formula, method, remark, result
"β-Ga₂O₃/β-(InₓGa₁₋ₓ)₂O₃ (x = 0.125) heterostructure, pseudomorphic on β-In₀.₂₅Ga₁.₇₅O₃(2̄01)", a dielectric-dependent hybrid + SOC, this method failed a lab check: barrier for holes, valence band offset Ev(β-Ga₂O₃) − Ev(β-In₀.₂₅Ga₁.₇₅O₃) -0.0569 eV
GaP0.5Sb0.5/Zn0.125Mg0.875S on GaAs(110), HSE06 + SOC, -, valence band offset Ev(GaP₀.₅Sb₀.₅) − Ev(Zn₀.₁₂₅Mg₀.₈₇₅S) 2.84 eV; computed band gap Eg of GaP₀.₅Sb₀.₅ 1.06 eV; computed band gap Eg of Zn₀.₁₂₅Mg₀.₈₇₅S 4.22 eV
"Zn₀.₁₂₅Cd₀.₈₇₅S₀.₁₈₇₅Se₀.₈₁₂₅/InAs₀.₆₈₇₅P₀.₀₆₂₅Sb₀.₂₅ heterostructure, pseudomorphic on GaSb(110)", HSE06 + SOC, -, valence band offset Ev(Zn₀.₁₂₅Cd₀.₈₇₅S₀.₁₈₇₅Se₀.₈₁₂₅) − Ev(InAs₀.₆₈₇₅P₀.₀₆₂₅Sb₀.₂₅) -1.16 eV; computed band gap Eg of Zn₀.₁₂₅Cd₀.₈₇₅S₀.₁₈₇₅Se₀.₈₁₂₅ 1.43 eV; computed band gap Eg of InAs₀.₆₈₇₅P₀.₀₆₂₅Sb₀.₂₅ 0.114 eV
"BaTiO₃/CaSnO₃ heterostructure, pseudomorphic on BaTiO₃(001)", a dielectric-dependent hybrid + SOC, -, valence band offset Ev(BaTiO₃) − Ev(CaSnO₃) 1.02 eV; computed band gap Eg of BaTiO₃ 3.19 eV; computed band gap Eg of CaSnO₃ 4.80 eV
Ba0.5Ca0.5ZrO3/Sr0.5Pb0.5HfO3 on KTa0.75Nb0.25O3(001), a dielectric-dependent hybrid + SOC, -, valence band offset Ev(Ba₀.₅Ca₀.₅ZrO₃) − Ev(Sr₀.₅Pb₀.₅HfO₃) -1.15 eV; computed band gap Eg of Ba₀.₅Ca₀.₅ZrO₃ 5.47 eV; computed band gap Eg of Sr₀.₅Pb₀.₅HfO₃ 3.88 eV
"InP/ZnSe heterostructure, pseudomorphic on In₀.₇₅Ga₀.₂₅P(110)", HSE06 + SOC, -, valence band offset Ev(InP) − Ev(ZnSe) 0.517 eV; computed band gap Eg of InP 1.43 eV; computed band gap Eg of ZnSe 2.07 eV
"In₀.₃₇₅Al₀.₃₇₅Ga₀.₂₅As₀.₀₆₂₅P₀.₆₈₇₅Sb₀.₂₅/InP heterostructure, pseudomorphic on InP(001)", HSE06 + SOC, -, valence band offset Ev(In₀.₃₇₅Al₀.₃₇₅Ga₀.₂₅As₀.₀₆₂₅P₀.₆₈₇₅Sb₀.₂₅) − Ev(InP) 0.498 eV; computed band gap Eg of InP 1.38 eV
"GaP₁₋ₓSbₓ (x = 0.25)/GaAs heterostructure, pseudomorphic on GaAs(001)", HSE06 + SOC, -, valence band offset Ev(GaP₀.₇₅Sb₀.₂₅) − Ev(GaAs) 0.0769 eV; computed band gap Eg of GaP₀.₇₅Sb₀.₂₅ 1.47 eV; computed band gap Eg of GaAs 1.30 eV
"AgNbO₃/KNbₓSb₁₋ₓO₃ (x = 0.25) heterostructure, pseudomorphic on BiAl₀.₇₅Lu₀.₂₅O₃(001)", a dielectric-dependent hybrid + SOC, -, valence band offset Ev(AgNbO₃) − Ev(KNb₀.₂₅Sb₀.₇₅O₃) 1.54 eV; computed band gap Eg of AgNbO₃ 2.08 eV; computed band gap Eg of KNb₀.₂₅Sb₀.₇₅O₃ 3.83 eV
"SrₓCa₁₋ₓTiO₃ (x = 0.5)/KTaO₃ heterostructure, pseudomorphic on KTa₀.₅Sb₀.₅O₃(001)", a dielectric-dependent hybrid + SOC, -, valence band offset Ev(Sr₀.₅Ca₀.₅TiO₃) − Ev(KTaO₃) 0.368 eV; computed band gap Eg of Sr₀.₅Ca₀.₅TiO₃ 3.61 eV; computed band gap Eg of KTaO₃ 3.78 eV
"AlₓGa₁₋ₓN (x = 0.9375)/AlₓGa₁₋ₓN (x = 0.1875) heterostructure, pseudomorphic on GaN(0001)", HSE06 + SOC, this method failed a lab check: barrier for holes, valence band offset Ev(Al₀.₉₃₇₅Ga₀.₀₆₂₅N) − Ev(Al₀.₁₈₇₅Ga₀.₈₁₂₅N) -0.344 eV
"LaₓBi₁₋ₓScO₃ (x = 0.5)/BaₓSr₁₋ₓTiO₃ (x = 0.5) heterostructure, pseudomorphic on Ba₀.₅Sr₀.₅TiO₃(001)", a dielectric-dependent hybrid + SOC, -, valence band offset Ev(La₀.₅Bi₀.₅ScO₃) − Ev(Ba₀.₅Sr₀.₅TiO₃) 0.686 eV; computed band gap Eg of La₀.₅Bi₀.₅ScO₃ 3.78 eV; computed band gap Eg of Ba₀.₅Sr₀.₅TiO₃ 3.29 eV
"SrTiO₃/KTaₓNb₁₋ₓO₃ (x = 0.75) heterostructure, pseudomorphic on KTa₀.₇₅Nb₀.₂₅O₃(001)", a dielectric-dependent hybrid + SOC, -, valence band offset Ev(SrTiO₃) − Ev(KTa₀.₇₅Nb₀.₂₅O₃) 0.356 eV; computed band gap Eg of SrTiO₃ 3.37 eV; computed band gap Eg of KTa₀.₇₅Nb₀.₂₅O₃ 3.45 eV
"β-AlₓIn₁₋ₓGaO₃ (x = 0.75)/β-(AlₓGa₁₋ₓ)₂O₃ (x = 0.625) heterostructure, pseudomorphic on β-Al₀.₇₅In₀.₂₅GaO₃(010)", a dielectric-dependent hybrid + SOC, this method failed a lab check: barrier for holes, valence band offset Ev(β-Al₀.₇₅In₀.₂₅GaO₃) − Ev(β-Al₁.₂₅Ga₀.₇₅O₃) 0.0993 eV
"AlₓGa₁₋ₓN (x = 0.1875)/In₀.₁₂₅Al₀.₃₇₅Ga₀.₅N heterostructure, pseudomorphic on Al₀.₁₈₇₅Ga₀.₈₁₂₅N(101̄0)", HSE06 + SOC, this method failed a lab check: barrier for holes, valence band offset Ev(Al₀.₁₈₇₅Ga₀.₈₁₂₅N) − Ev(In₀.₁₂₅Al₀.₃₇₅Ga₀.₅N) -0.107 eV
"Cd₀.₄₃₇₅Mg₀.₅₆₂₅S₀.₅Se₀.₅/InₓAl₁₋ₓP (x = 0.9375) heterostructure, pseudomorphic on Cd₀.₆₂₅Mg₀.₃₇₅S(110)", HSE06 + SOC, -, valence band offset Ev(Cd₀.₄₃₇₅Mg₀.₅₆₂₅S₀.₅Se₀.₅) − Ev(In₀.₉₃₇₅Al₀.₀₆₂₅P) -1.17 eV; computed band gap Eg of Cd₀.₄₃₇₅Mg₀.₅₆₂₅S₀.₅Se₀.₅ 2.75 eV; computed band gap Eg of In₀.₉₃₇₅Al₀.₀₆₂₅P 1.56 eV
"β-(AlₓGa₁₋ₓ)₂O₃ (x = 0.125)/β-Ga₂O₃ heterostructure, pseudomorphic on β-AlIn₀.₅Ga₀.₅O₃(010)", a dielectric-dependent hybrid + SOC, this method failed a lab check: barrier for holes, valence band offset Ev(β-Al₀.₂₅Ga₁.₇₅O₃) − Ev(β-Ga₂O₃) 0.0355 eV
"KTaₓNb₁₋ₓO₃ (x = 0.5)/PbSnO₃ heterostructure, pseudomorphic on KTa₀.₅Nb₀.₅O₃(001)", a dielectric-dependent hybrid + SOC, -, valence band offset Ev(KTa₀.₅Nb₀.₅O₃) − Ev(PbSnO₃) -0.483 eV; computed band gap Eg of KTa₀.₅Nb₀.₅O₃ 3.29 eV; computed band gap Eg of PbSnO₃ 3.18 eV
"BaₓPb₁₋ₓSnO₃ (x = 0.5)/KTaO₃ heterostructure, pseudomorphic on BaTiO₃(001)", a dielectric-dependent hybrid + SOC, -, valence band offset Ev(Ba₀.₅Pb₀.₅SnO₃) − Ev(KTaO₃) 0.284 eV; computed band gap Eg of Ba₀.₅Pb₀.₅SnO₃ 3.15 eV; computed band gap Eg of KTaO₃ 3.77 eV
In0.5625Al0.1875Ga0.25As0.0625P0.6875Sb0.25/InP on InP(001), HSE06 + SOC, -, valence band offset Ev(In₀.₅₆₂₅Al₀.₁₈₇₅Ga₀.₂₅As₀.₀₆₂₅P₀.₆₈₇₅Sb₀.₂₅) − Ev(InP) 0.377 eV; computed band gap Eg of In₀.₅₆₂₅Al₀.₁₈₇₅Ga₀.₂₅As₀.₀₆₂₅P₀.₆₈₇₅Sb₀.₂₅ 1.20 eV; computed band gap Eg of InP 1.38 eV
"GaAs₁₋ₓPₓ (x = 0.125)/In₀.₁₂₅Al₀.₇₅Ga₀.₁₂₅P₀.₈₁₂₅Sb₀.₁₈₇₅ heterostructure, pseudomorphic on GaAs₀.₈₇₅P₀.₁₂₅(001)", HSE06 + SOC, -, valence band offset Ev(GaAs₀.₈₇₅P₀.₁₂₅) − Ev(In₀.₁₂₅Al₀.₇₅Ga₀.₁₂₅P₀.₈₁₂₅Sb₀.₁₈₇₅) 0.362 eV; computed band gap Eg of GaAs₀.₈₇₅P₀.₁₂₅ 1.47 eV; computed band gap Eg of In₀.₁₂₅Al₀.₇₅Ga₀.₁₂₅P₀.₈₁₂₅Sb₀.₁₈₇₅ 1.70 eV
GaN/Al0.8125Ga0.1875N on AlN(0001), HSE06 + SOC, this method failed a lab check: barrier for holes, valence band offset Ev(GaN) − Ev(Al₀.₈₁₂₅Ga₀.₁₈₇₅N) 0.787 eV
"BiLu0.5Al0.5O3/Na0.5K0.5SbO3 heterostructure, coherently strained to (001)-oriented Na0.5K0.5SbO3", a dielectric-dependent hybrid + SOC, -, valence band offset Ev(BiAl₀.₅Lu₀.₅O₃) − Ev(K₀.₅Na₀.₅SbO₃) 0.938 eV; computed band gap Eg of BiLu0.5Al0.5O3 3.41 eV; computed band gap Eg of Na0.5K0.5SbO3 2.58 eV
Hg0.5Mg0.5Se0.9375Te0.0625/In0.375Al0.625As0.1875Sb0.8125 on InAs(110), HSE06 + SOC, -, valence band offset Ev(Hg₀.₅Mg₀.₅Se₀.₉₃₇₅Te₀.₀₆₂₅) − Ev(In₀.₃₇₅Al₀.₆₂₅As₀.₁₈₇₅Sb₀.₈₁₂₅) -1.07 eV; computed band gap Eg of Hg₀.₅Mg₀.₅Se₀.₉₃₇₅Te₀.₀₆₂₅ 1.28 eV; computed band gap Eg of In₀.₃₇₅Al₀.₆₂₅As₀.₁₈₇₅Sb₀.₈₁₂₅ 1.18 eV